First-principles data

KNaPt5Cu2 in R-3m / r2SCAN / net magnetic moment μ 0.00 μB per atom
SnO (tin monoxide) in Pmn21, No. 31 / r2SCAN+rVV10 / density 5.88 g/cm³ / energy relative to the most stable decomposition products 130 meV/atom / atomization energy per atom 4.49 eV per atom [measured: SnO (P4/nmm): cohesive energy 4.3 eV per atom (heat of atomization of crystalline solid); SnO (tP4, P4/nmm): density 6.45 g/cm³]
CrMnAs2 in P-3m1, No. 164 / r2SCAN / K0 78 GPa
K3Zn8Sb6As2 in I4/mmm, No. 139 / r2SCAN+rVV10 / net magnetic moment μ 0.00 μB per atom
NH4CoCl3 in P63, No. 173 / r2SCAN+rVV10 / cell volume per atom 13.5 Å3/atom
ZrIr3B in Pm-3m / r2SCAN / calculated band gap Eg 0.00 eV
Mg3OsH6 in Amm2 / DD-r2SCANH with spin-orbit coupling / smallest vertical gap relative to the band gap Eg, both from DD-r2SCANH 0.78 eV
NaZr2TiF11 in C2/m / r2SCAN / density 3.49 g/cm³